According to LDA, a neutral Li interstitial in PbGe7 in Pmm2 (32-atom cell) has a near-Fermi-level density of states (DOS, window half-width ≈ 0.4 eV) of 0.133 states/eV per atom. At the PBE level, a neutral O-site vacancy (V_O) (next to 1 Ir and 2 Mo) in IrRuMo₂O₈ in Cmmm (24-atom cell) shows a near-Fermi-level density of states (DOS, window half-width ≈ 0.4 eV) of 0.563 states/eV per atom. At the PBE level, a neutral Sn vacancy in Pt2CdSn in P-6m2 (32-atom cell) shows a near-Fermi-level density of states (DOS, window half-width ≈ 0.4 eV) of 0.349 states/eV per atom. At the MS2 level, In replacing Si (In_Si) in trimolybdenum silicide (Mo₃Si) in Fm-3m (1 in 8) shows a near-Fermi-level density of states (DOS, window half-width ≈ 0.4 eV) of 0.739 states/eV per atom. At the LDA level, Zn substituting for Al in B2 NiAl in Pm-3m (1 in 16) shows a near-Fermi-level density of states (DOS, window half-width ≈ 0.4 eV) of 0.412 states/eV per atom. At the PBE level, S replacing N (S_N) in Hf₄CN₃ in Pm-3m (1 in 12) shows a near-Fermi-level density of states (DOS, window half-width ≈ 0.4 eV) of 0.281 states/eV per atom. At the LAK level, a neutral N-site vacancy (V_N) in zirconium nitride (ZrN) in P6₃/mmc (under +0.8% of biaxial strain in the (0001) plane, 36-atom cell) shows a near-Fermi-level density of states (DOS, window half-width ≈ 0.4 eV) of 0.263 states/eV per atom. According to PBEsol, a neutral vanadium-site vacancy (v_V) in VTiO₄ in Cmmm (24-atom cell) (remark: doubtful) has a near-Fermi-level density of states (DOS, window half-width ≈ 0.4 eV) of 0.214 states/eV per atom. At the r2SCAN level, B substituting for Si (site 1 of 3) in Si3C in Imm2 (8.33% B) shows a near-Fermi-level density of states (DOS, window half-width ≈ 0.4 eV) of 0.089 states/eV per atom. According to r²SCAN+rVV10, Co₆Rh₄PtIr in P1 has a near-Fermi-level density of states (DOS, window half-width ≈ 0.4 eV) of 0.887 states/eV per atom, a spin polarisation in the vicinity of the Fermi level of -38.21 % and a largest atomic spin magnetic moment of 2.196 μ_B. At the RPBE level, Sn₆CuAu₅ in P-3m1 (remark: doubtful) shows a near-Fermi-level density of states (DOS, window half-width ≈ 0.4 eV) of 0.318 states/eV per atom. According to PBEsol, a neutral Ti-on-Sb antisite in Ti3W3Sb2 in R32 (32-atom cell) has a near-Fermi-level density of states (DOS, window half-width ≈ 0.4 eV) of 0.683 states/eV per atom. According to PBEsol, Al₂CoRu in R-3m has a near-Fermi-level density of states (DOS, window half-width ≈ 0.4 eV) of 0.671 states/eV per atom. According to PBE, Fe₂CrHf in P4/mmm has a near-Fermi-level density of states (DOS, window half-width ≈ 0.4 eV) of 1.201 states/eV per atom. At the PBE level, substitutional Si (Si_Al) in alpha-aluminum (1 in 27) (remark: doubtful: the k-mesh, or the interpolation on it, may be too coarse) shows a near-Fermi-level density of states (DOS, window half-width ≈ 0.4 eV) of 0.439 states/eV per atom. According to optB88-vdW, a neutral W-site vacancy (V_W) in tungsten phosphide (WP) in I4₁md (36-atom cell) has a near-Fermi-level density of states (DOS, window half-width ≈ 0.4 eV) of 0.431 states/eV per atom. At the LDA level, ordered PdSn₀.₅Ge₀.₅ in Pmn2₁ shows a near-Fermi-level density of states (DOS, window half-width ≈ 0.4 eV) of 0.271 states/eV per atom. According to r2SCAN, a neutral Hf antisite on the Ta site (Hf_Ta) in Ta₃HfC₄ in R-3m (under +3% of biaxial strain in the (111) plane, 32-atom cell) has a near-Fermi-level density of states (DOS, window half-width ≈ 0.4 eV) of 0.298 states/eV per atom. At the PBEsol level, CuZnS2 in P3m1 (under +2% of biaxial strain in the (0001) plane) shows a near-Fermi-level density of states (DOS, window half-width ≈ 0.4 eV) of 0.510 states/eV per atom. According to PBEsol, GaAlNAs in P3m1 has a near-Fermi-level density of states (DOS, window half-width ≈ 0.4 eV) of 0.137 states/eV per atom. According to MS2, ZrTiSi2Ge2 in P2 has a near-Fermi-level density of states (DOS, window half-width ≈ 0.4 eV) of 0.345 states/eV per atom. At the r2SCAN level, vanadium replacing Mo (site 1 of 2) in Mo₂Nb₂TiN₅ in P3m1 (25% V) shows a near-Fermi-level density of states (DOS, window half-width ≈ 0.4 eV) of 0.311 states/eV per atom. According to MS2, TaSiC₂ in P3m1 has a near-Fermi-level density of states (DOS, window half-width ≈ 0.4 eV) of 0.400 states/eV per atom. At the PBEsol level, L10 PtPd (remark: doubtful) shows a near-Fermi-level density of states (DOS, window half-width ≈ 0.4 eV) of 1.539 states/eV per atom and a mixing enthalpy (reference states: Pt and Pd, both in space group Fm-3m) of -23.88 meV per atom.